Simulation summary

r²SCAN predicts that tetragonal Ir4 Sc5 Si10 (No. 127) has a states at Fermi level with spin-orbit coupling of 0.38 per eV per atom and a cohesive energy with spin-orbit coupling of 5.74 eV/atom.
r²SCAN predicts that cubic Mn1 Ru2 W1 (No. 225) has a states at Fermi level with spin-orbit coupling of 0.24 per eV per atom and a cohesive energy with spin-orbit coupling of 5.89 eV/atom.
r²SCAN gives MgCuAu4Zn2 (R-3m) a states at Fermi level with spin-orbit coupling of 0.26 per eV per atom.
r²SCAN predicts that monoclinic Au8 Mg2 V1 (No. 12) has a states at Fermi level with spin-orbit coupling of 0.34 per eV per atom.
r²SCAN predicts that hexagonal Ga1 Hf1 Ni1 (No. 190) has a states at Fermi level with spin-orbit coupling of 0.35 per eV per atom.
r2SCAN+rVV10 gives hexagonal Co1 La6 Te2 (No. 189) a states at Fermi level with spin-orbit coupling of 0.75 per eV per atom.
r²SCAN gives cubic Pd3 S2 Sn2 (No. 199) a states at Fermi level with spin-orbit coupling of 0.35 per eV per atom.
r²SCAN gives tetragonal Ga3 Ge1 Ir4 Y2 (No. 115) a states at Fermi level with spin-orbit coupling of 0.47 per eV per atom.
r²SCAN predicts that tetragonal Au1 La2 Sn8 (No. 123) has a states at Fermi level with spin-orbit coupling of 0.50 per eV per atom.
r²SCAN gives monoclinic Au6 Sc1 Zr2 (No. 12) a states at Fermi level with spin-orbit coupling of 0.36 per eV per atom.
r2SCAN+rVV10 gives La2GaSb (Cmcm) a states at Fermi level with spin-orbit coupling of 0.46 per eV per atom.
r²SCAN gives monoclinic Bi2 Pd8 Te1 (No. 12) a states at Fermi level with spin-orbit coupling of 0.38 per eV per atom.